First-principles data

PET-OMAD-S+D3(BJ) (machine-learned potential) predicts that monoclinic Al3InMg2O8 (space group #8) (-2.4% biaxial strain in the (100) plane) has a volume per atom of 10 A^3/atom.
PBEsol predicts that Zr3TiPt4Si4 (space group Pm) (+1% biaxial strain in the (001) plane) has a volume per atom of 16 A^3/atom.
GFN1-xTB (tight binding) gives hexagonal NbS8W3 (space group #187) a volume per atom of 17 A^3/atom.
PBE+D3(BJ) predicts that trigonal ReSe3TeW (space group #156) has a volume per atom of 20 A^3/atom.
GFN1-xTB (tight binding) predicts that AlB3N2P2 (space group P3m1) has a volume per atom of 13 A^3/atom.
CHGNet 0.3.0 (machine-learned potential) gives trigonal Mn8SiZr3 (space group #156) a volume per atom of 14 A^3/atom.
LDA predicts that tetragonal MgS2Sn (space group #129) (at 2 GPa) (remark: doubtful: the cell isn't fully relaxed) has a volume per atom of 21 A^3/atom.
CHGNet 0.3.0 (machine-learned potential) predicts that cubic CCr6Cu2N (space group #225) (+2.4% biaxial strain in the (111) plane) has a volume per atom of 11 A^3/atom.